Simulation summary

C12H14AgF6N6Sb (space group C2/c, No. 15)
functional: r2SCAN+SOC
valence-band spin-splitting energy: 0.00 meV
k-linear spin-splitting coefficient of the valence band: 0.00 eV Å
conduction band spin-splitting energy: 0.00 meV
conduction band spin splitting parameter α_c: 0.00 eV Å

Cs2HfCl2F4 (space group C2/m, No. 12)
functional: r2SCAN+SOC
valence-band spin-splitting energy: 0.00 meV
k-linear spin-splitting coefficient of the valence band: 0.00 eV Å
conduction band spin-splitting energy: 0.00 meV
conduction band spin splitting parameter α_c: 0.00 eV Å

IrSbTe (space group P213, No. 198)
functional: r2SCAN+SOC
valence-band spin-splitting energy: 49 meV
conduction band spin-splitting energy: 1 meV
conduction band spin splitting parameter α_c: 0.05 eV Å

MgGeWO6 (space group P-31c, No. 163)
functional: r2SCAN+SOC
valence-band spin-splitting energy: 0.00 meV
k-linear spin-splitting coefficient of the valence band: 0.00 eV Å
conduction band spin-splitting energy: 0.00 meV
conduction band spin splitting parameter α_c: 0.00 eV Å

Ca3SnSe4 (space group P4/mmm, No. 123)
functional: r2SCAN+SOC
valence-band spin-splitting energy: 0.00 meV
k-linear spin-splitting coefficient of the valence band: 0.00 eV Å
conduction band spin-splitting energy: 0.00 meV
conduction band spin splitting parameter α_c: 0.00 eV Å

CuP4Se3I (space group Cmce, No. 64)
functional: r2SCAN+SOC
valence-band spin-splitting energy: 0.00 meV
k-linear spin-splitting coefficient of the valence band: 0.00 eV Å
conduction band spin-splitting energy: 0.00 meV
conduction band spin splitting parameter α_c: 0.00 eV Å

La2O2Se (space group P63/mmc, No. 194)
functional: r2SCAN+SOC
valence-band spin-splitting energy: 0.00 meV
k-linear spin-splitting coefficient of the valence band: 0.00 eV Å
conduction band spin-splitting energy: 0.00 meV
conduction band spin splitting parameter α_c: 0.00 eV Å

C12H12F5NO4Ti (space group P-1, No. 2)
functional: r2SCAN+SOC
valence-band spin-splitting energy: 0.00 meV
k-linear spin-splitting coefficient of the valence band: 0.00 eV Å
conduction band spin-splitting energy: 0.00 meV
conduction band spin splitting parameter α_c: 0.00 eV Å

Li2PbThBr8 (space group P-1, No. 2)
functional: r2SCAN+SOC
valence-band spin-splitting energy: 0.00 meV
k-linear spin-splitting coefficient of the valence band: 0.00 eV Å
conduction band spin-splitting energy: 0.00 meV
conduction band spin splitting parameter α_c: 0.00 eV Å

KTaSi3O9 (space group P-6c2, No. 188)
functional: r2SCAN+SOC
valence-band spin-splitting energy: 0.00 meV
conduction-band split-off energy: 0.18 eV
conduction band spin-splitting energy: 23 meV

K2PCl5 (space group I4mm, No. 107)
functional: r2SCAN+SOC
valence-band spin-splitting energy: 0.00 meV
conduction band spin-splitting energy: 0.00 meV

ZrTeO5 (space group C2/c)
functional: r2SCAN+SOC
valence-band spin-splitting energy: 0.00 meV
k-linear spin-splitting coefficient of the valence band: 0.00 eV Å
conduction band spin-splitting energy: 0.00 meV
conduction band spin splitting parameter α_c: 0.00 eV Å

K2GaI5 (space group I4mm, No. 107)
functional: r2SCAN+SOC
valence-band spin-splitting energy: 140 meV
conduction band spin-splitting energy: 0.00 meV
conduction band spin splitting parameter α_c: 0.16 eV Å

β-RuP4 (space group P-1, No. 2)
functional: r2SCAN+SOC
valence-band spin-splitting energy: 0.00 meV
k-linear spin-splitting coefficient of the valence band: 0.00 eV Å
conduction band spin-splitting energy: 0.00 meV
conduction band spin splitting parameter α_c: 0.00 eV Å

C9H14Br2O2 (space group P-1, No. 2)
functional: r2SCAN+SOC
valence-band spin-splitting energy: 0.00 meV
k-linear spin-splitting coefficient of the valence band: 0.00 eV Å
conduction band spin-splitting energy: 0.00 meV
conduction band spin splitting parameter α_c: 0.00 eV Å

Cs3As2Br9 (space group P-3m1, No. 164)
functional: r2SCAN+SOC
valence-band spin-splitting energy: 0.00 meV
k-linear spin-splitting coefficient of the valence band: 0.00 eV Å
conduction band spin-splitting energy: 0.00 meV
conduction band spin splitting parameter α_c: 0.00 eV Å

C7H5F2NO (space group P21, No. 4)
functional: r2SCAN+SOC
valence-band spin-splitting energy: 0.00 meV
conduction band spin-splitting energy: 0.00 meV

Ag4PbP10 (space group R3m, No. 160)
functional: r2SCAN+SOC
valence-band spin-splitting energy: 0.00 meV
k-linear spin-splitting coefficient of the valence band: 0.06 eV Å
conduction band spin-splitting energy: 20 meV
conduction band spin splitting parameter α_c: 0.58 eV Å

C16H12CdN10O6 (space group P-1, No. 2)
functional: r2SCAN+SOC
valence-band spin-splitting energy: 0.00 meV
k-linear spin-splitting coefficient of the valence band: 0.00 eV Å
conduction band spin-splitting energy: 0.00 meV
conduction band spin splitting parameter α_c: 0.00 eV Å

KBaBP2O8 (space group Cc, No. 9)
functional: r2SCAN+SOC
valence-band spin-splitting energy: 9 meV
conduction band spin-splitting energy: 0.00 meV

SrRh2P2 (space group P3221)
functional: r2SCAN+SOC
valence-band spin-splitting energy: 11 meV
conduction band spin-splitting energy: 13 meV
conduction band spin splitting parameter α_c: 0.29 eV Å

Ag2CuCl2F (space group Cmc21)
functional: r2SCAN+SOC
valence-band spin-splitting energy: 10 meV
conduction band spin-splitting energy: 0.00 meV

Fr2TlLaI6 (space group Fm-3m, No. 225)
functional: r2SCAN+SOC
valence-band spin-splitting energy: 0.00 meV
k-linear spin-splitting coefficient of the valence band: 0.00 eV Å
conduction band spin-splitting energy: 0.00 meV
conduction band spin splitting parameter α_c: 0.00 eV Å

Mg(ClO3)2·2H2O (space group P21/c)
functional: r2SCAN+SOC
valence-band spin-splitting energy: 0.00 meV
k-linear spin-splitting coefficient of the valence band: 0.00 eV Å
conduction band spin-splitting energy: 0.00 meV
conduction band spin splitting parameter α_c: 0.00 eV Å

Rb3Na2TlBi2 (space group P3m1, No. 156)
functional: r2SCAN+SOC
valence-band spin-splitting energy: 190 meV
conduction band spin-splitting energy: 480 meV
conduction band spin splitting parameter α_c: 1.4 eV Å

BiSb7Te12 (space group C2/m, No. 12)
functional: r2SCAN+SOC
valence-band spin-splitting energy: 0.00 meV
k-linear spin-splitting coefficient of the valence band: 0.00 eV Å
conduction band spin-splitting energy: 0.00 meV
conduction band spin splitting parameter α_c: 0.00 eV Å

YPS (space group Pnma, No. 62)
functional: r2SCAN+SOC
valence-band spin-splitting energy: 0.00 meV
k-linear spin-splitting coefficient of the valence band: 0.00 eV Å
conduction band spin-splitting energy: 0.00 meV
conduction band spin splitting parameter α_c: 0.00 eV Å

Rb2Ge3Br8 (space group C2/m)
functional: r2SCAN+SOC
valence-band spin-splitting energy: 0.00 meV
k-linear spin-splitting coefficient of the valence band: 0.00 eV Å
conduction band spin-splitting energy: 0.00 meV
conduction band spin splitting parameter α_c: 0.00 eV Å

C8H6N3NaO2 (space group C2/c, No. 15)
functional: r2SCAN+SOC
valence-band spin-splitting energy: 0.00 meV
k-linear spin-splitting coefficient of the valence band: 0.00 eV Å
conduction band spin-splitting energy: 0.00 meV
conduction band spin splitting parameter α_c: 0.00 eV Å

Ra2CePdO6 (space group Fm-3m, No. 225)
functional: r2SCAN+SOC
valence-band spin-splitting energy: 0.00 meV
k-linear spin-splitting coefficient of the valence band: 0.00 eV Å
conduction band spin-splitting energy: 0.00 meV
conduction band spin splitting parameter α_c: 0.00 eV Å

K3Rh2Cl9 (space group P63/mmc)
functional: r2SCAN+SOC
valence-band spin-splitting energy: 0.00 meV
k-linear spin-splitting coefficient of the valence band: 0.00 eV Å
conduction band spin-splitting energy: 0.00 meV
conduction band spin splitting parameter α_c: 0.00 eV Å

Sn7GeO16 (space group Immm)
functional: r2SCAN+SOC
valence-band spin-splitting energy: 0.00 meV
k-linear spin-splitting coefficient of the valence band: 0.00 eV Å
conduction band spin-splitting energy: 0.00 meV
conduction band spin splitting parameter α_c: 0.00 eV Å